crystal; space group; system; theory; result
FeAlSi; I4mm; -; r2SCAN; "electric field gradient (EFG) Vzz at silicon nuclei -0.69 ×10²¹ V/m²; (Vxx − Vyy)/Vzz at the Si site 0.00"
NiIr2Zn; C2/m; 193Ir Mössbauer spectrum; r2SCAN; isomeric shift of iridium referred to Ir metal 0.21 mm/s
C16H38Br2N2O2; P-1; -; r2SCAN+rVV10; "ΔE_hull 90 meV per atom; energy of cohesion 4.12 eV per atom; mass per unit volume 1.51 g cm⁻³"
LaCeN2I; P21/m; -; r2SCAN+rVV10; computed smallest same-k valence-to-conduction gap with SOC 1.51 eV